Computed values

optB88-vdW//rev-vdW-DF2 gives MoF5(ads) → MoF4(ads) + F(ads) on Mo(110) at a CO precoverage of 10.7 nm⁻² (1.12 nm² cell) (remark: the same calculation in rev-vdW-DF2 missed its lab check on clean surfaces' barriers; any barrier to entering the layer is left out) an energy of the transition state relative to the gas-phase reactant of -1.15 eV. optB88-vdW//rev-vdW-DF2 predicts that the reaction O2* → 2 O* on Rh(111) precovered with 2.5 Me-amd per nm² (1.57 nm² cell, Me-amd: N,N'-dimethylacetamidinate) (remark: the same calculation in rev-vdW-DF2 missed its lab check on clean surfaces' barriers; any barrier to entering the layer is left out) has an energy of the transition state relative to the gas-phase reactant of -2.01 eV. RPBE//rev-vdW-DF2 predicts that the reaction Ru(dmpd)2* → Ru(dmpd)* + dmpd* on Ru(10-15) precovered with 5.9 CO per nm² (1.69 nm² cell, dmpd: 2,4-dimethylpentadienyl) (remark: a lower path may have been missed; any barrier to entering the layer is left out; DFT didn't follow the whole path; the top lies below the separated reactants or products) has an energy of the transition state relative to the gas-phase reactant of 1.32 eV. r2SCAN+rVV10//rev-vdW-DF2 gives the reaction SiH3N(CH3)2* → N(CH3)2* + SiH3* on Ru/Si-terminated CsCl-type RuSi(110) precovered with 16.5 Ru per nm² (0.97 nm² cell) (remark: the same calculation in rev-vdW-DF2 missed its lab check on clean surfaces' barriers; the program warned about an electronic state; the path may rise further; only an estimate, as no saddle converged; a reactant or product has no intact minimum; further bonds break past the saddle) an energy of the transition state relative to the gas-phase reactant of -1.12 eV. optB88-vdW//rev-vdW-DF2 gives the reaction Ir(CH2CHCH2)(CO)3* → Ir(CH2CCH2)(CO)3* + H* on Ir(211) precovered with 7.7 NH per nm² (1.82 nm² cell) (remark: the same calculation in rev-vdW-DF2 missed its lab check on clean surfaces' barriers; the barrier may be far too high, as the path may not begin at the reactant's lowest pose) an energy of the transition state relative to the gas-phase reactant of -2.37 eV and an energy of the transition state less that on the clean surface, both relative to the gas of 1.41 eV. RPBE//rev-vdW-DF2 predicts that the reaction NiCl2* → NiCl* + Cl* on Ni-terminated δ-Ni2Si(100) (axes b < a < c) precovered with 13.4 Si per nm² (1.05 nm² cell) (remark: the saddle is mainly another motion than the bond's breaking) has an energy of the transition state relative to the gas-phase reactant of -2.26 eV and an energy of the transition state less that on the clean surface, both relative to the gas of 0.26 eV. rev-vdW-DF2 gives the elementary step SiHCl3* → SiCl3* + H* on tetragonal MoSi2(112) (Si termination) with CO pre-adsorbed at 8.1 per nm² (1.24 nm² cell) (remark: this method missed its lab check on clean surfaces' barriers; the layer has a lower arrangement that the search missed; the surface itself rearranges; counts from the reactant's rearranged layer; the top may be too high, as its layer is in a higher form than the reactant's; may include a further rebuilding of the surface; any barrier to entering the layer is left out; only an estimate, as no saddle converged) an energy of the transition state relative to the gas-phase reactant of 0.25 eV. r2SCAN+rVV10//rev-vdW-DF2 gives the reaction Ru(tmm)(CO)3* → Ru(CO)3* + tmm* on Al/Ru-terminated RuAl(110) (tmm: trimethylenemethane) (remark: the same calculation in rev-vdW-DF2 missed its lab check; DFT didn't follow the whole path; the slab's lower magnetic state isn't used) an energy of the transition state relative to the gas-phase reactant of -3.39 eV. rev-vdW-DF2 predicts that the reaction SiHCl3* → SiHCl2* + Cl* on Si-terminated TaSi2(10-12) precovered with 6.5 I per nm² (1.53 nm² cell) (remark: this method missed its lab check on clean surfaces' barriers; the surface itself rearranges; the layer rearranges into a higher form than its reference, and a lower one may exist; the search may have missed a lower arrangement of the layer) has an energy of the transition state relative to the gas-phase reactant of 2.39 eV. optB88-vdW//rev-vdW-DF2 predicts that the reaction Si3H8* → SiH3SiHSiH3* + H* on Co/Si-terminated CoSi(100) precovered with 3.2 Me-amd per nm² (1.56 nm² cell, Me-amd: N,N'-dimethylacetamidinate) (remark: the same calculation in rev-vdW-DF2 missed its lab check on clean surfaces' barriers; the layer has a lower arrangement that the search missed; the barrier may be far too high, as the path may not begin at the reactant's lowest pose) has an energy of the transition state relative to the gas-phase reactant of 0.72 eV.